Computed values

Task: estimate the mBEEF result for the point defect V_Ta⁰ (site 3 of 5) in NbTa₁₁ (space group #12) (36-atom supercell).
Answer: density of states within about 0.4 eV of the Fermi level 1.284 states/eV per atom

Task: estimate the r²SCAN result for ZnNi₆Ti (space group #123).
Answer: density of states within about 0.4 eV of the Fermi level 0.621 states/eV per atom, spin polarisation near the Fermi level -52.32 % and largest spin moment on one atom 0.296 μB

Task: estimate the LDA result for the (010) surface of Sr2Ir2CuSi3 (space group Amm2) (6.3 Å film).
Answer: work function 3.3 eV

Q: What does PET-OMat-S (machine-learned potential) give for the (112̄0) GaZn₃La₄ surface (space group #166) (thickness t = 13.1 Å) (remark: doubtful: the cell's symmetry or starting geometry may have kept it from a lower structure)?
A: The surface energy is 0.7 J/m2.

Task: estimate the HSEsol result for Sn₂In₄Au₃ (space group #164).
Answer: density of states within about 0.4 eV of the Fermi level 0.294 states/eV per atom

Q: What does BEEF-vdW give for a (110) film of Au2AgZn (about 10 Å thick) (remark: doubtful)?
A: The work function is 4.7 eV.

Task: estimate the HSE result for Zn₄SSe₂Te (space group #160).
Answer: calculated smallest direct gap 1.325 eV and hole mass (harmonic mean over directions) 0.312 m_e

Q: What does GGA-PBEsol give for a (010) film of silver(II) fluoride (t ≈ 11 Å, outermost F atoms replaced with I)?
A: The calculated band gap is 0.0 eV.

Task: estimate the LDA result for the (110) Ga₂PdMn surface (space group #123) (thickness t = 5.9 Å).
Answer: work function 4.8 eV

Task: estimate the GGA-PBEsol result for Hf2TiCrN4 (space group I-4m2).
Answer: formation energy -1.5 eV/atom

Q: What does optB88-vdW give for a sheet of ordered HfS₁.₅Te₀.₅ (remark: doubtful)?
A: The electron affinity is 5.1 eV.

Q: What does r²SCAN give for the (101̄0) InAg₂ScO₄ surface (space group #164) (thickness t = 5.6 Å)?
A: The surface energy is 0.8 J/m2.

Q: What does HSE give for the point defect Rb_Na in Na₂K₂SeTe (space group #99) (on 1 of 8 sublattice sites)?
A: The lattice constant a is 4.977 Å, the lattice constant c is 8.144 Å, the mean distance from the doped site to its 4 nearest neighbours is 3.269 Å and the change in volume per atom is 4.669 %.

Q: What does r²SCAN+D3(BJ) give for As substituting for Se (next to 1 Mo and 2 Re) in a sheet of TaMoReSe6 (1 in 18)?
A: The net spin moment of the cell is 1 μB and the largest spin moment on one atom is 0.294 μB.

Q: What does r²SCAN+rVV10 give for the (010) surface of AgCoF4 (space group Cmmm) (7.2 Å film) (remark: not the ground state)?
A: The electron affinity is 6.9 eV.

Task: estimate the EAM (force field) result for Pt₂CoFe (space group #139) (remark: without LO-TO splitting).
Answer: highest zone-center phonon 240 cm-1

Q: What does GGA-PBEsol give for the (100) GaAu₅Ba₂ surface (space group #107) (thickness t = 9.8 Å)?
A: The calculated band gap is 0.0 eV.

Task: estimate the HSEsol result for Li substituting for Ti in AlB2-type TiB2 (space group P6/mmm) (1 in 8).
Answer: density of states within about 0.4 eV of the Fermi level 0.142 states/eV per atom

Task: estimate the HSE result for Co₂CdMgLi₄N₄ (space group #6) (remark: not the ground state).
Answer: magnetic moment 0.5 μB/atom

Task: estimate the r²SCAN+SOC result for the point defect In_Al in AlZn₃Pd₄Sr₂ (space group #115) (on 1 of 4 sublattice sites) (remark: doubtful: it includes the strain energy of another functional's geometry).
Answer: substitution energy 0.2 eV

Q: What does SOGGA give for the (101) Pd₅Sc₄Y surface (space group #123) (thickness t = 13.0 Å) (remark: doubtful: it includes the strain energy of another functional's geometry)?
A: The surface energy is 1.7 J/m2.

Q: What does HSEsol give for a (100) film of Tl₂HSBr (film thickness ~12 Å, plane indexed on the ordered lattice, In replacing the outermost Tl atoms)?
A: The ionization potential is 5.2 eV.

Q: What does PBEsol+D3(BJ) give for Ba substituting for Na in NaBiF6 (space group R-3) (1 in 4) (remark: doubtful: it includes the strain energy of another functional's geometry)?
A: The substitution energy is -4.7 eV.

Task: estimate the MS1 result for NbW₂TiO₈ (space group #65) (remark: doubtful: it includes the strain energy of another functional's geometry).
Answer: formation energy -2.3 eV/atom

Q: What does GGA-PBEsol give for the (010) surface of SrPd2Al (space group Pmmn) (13.8 Å film)?
A: The work function is 3.7 eV.

Q: What does GGA-PBEsol give for YAgCuIn (space group F-43m)?
A: The density of states within about 0.4 eV of the Fermi level is 0.368 states/eV per atom.

Task: estimate the r²SCAN result for the (001) SmKF₄ surface (space group #62) (thickness t = 15.3 Å) (remark: doubtful: it includes the strain energy of another functional's geometry).
Answer: surface energy 0.5 J/m2

Task: estimate the r²SCAN+rVV10 result for the point defect Te_At (site 2 of 3) in ordered K₀.₈Na₀.₂At (space group #166) (on 1 of 15 sublattice sites).
Answer: net spin moment of the cell 1 μB and largest spin moment on one atom 0.746 μB

Q: What does HSE12s give for the (112̄0) SrBaNCl surface (space group #160) (thickness t = 3.9 Å) (remark: doubtful: it includes the strain energy of another functional's geometry)?
A: The surface energy is 0.4 J/m2.

Task: estimate the HSE result for a (100) film of Sr2RhCuO6 (about 10 Å thick, with S for the outermost O) (remark: doubtful).
Answer: ionization potential 6.3 eV

Q: What does WC give for the (111) surface of RhO2 (space group Pa-3) (8.3 Å film)?
A: The work function is 6.6 eV.

Q: What does r²SCAN+rVV10 give for the (11-20) surface of CeTi2O6 (space group P-31m) (10.1 Å film)?
A: The ionization potential is 7.3 eV.